Crystal; Space group; Method; Remark; Result; measured
LiNbO3-type MgTiO3; R3c, #161; GGA-PBEsol; -; "elastic constant C13 97.76 GPa; elastic constant C33 265.2 GPa; elastic constant C44 73.32 GPa; Poisson's ratio (Hill average) 0.289; longitudinal speed of sound in a polycrystal 8.487 km/s; transverse speed of sound in a polycrystal 4.626 km/s"; MgTiO3 (ilmenite structure, R-3): longitudinal speed of sound = 8.38 km/s (polycrystal), transverse speed of sound = 4.49 km/s (polycrystal)
Pt3Ag5; R-3m; vdW-DF-cx; doubtful; density of states within about 0.2 eV of the Fermi level 0.381 states/eV per atom; -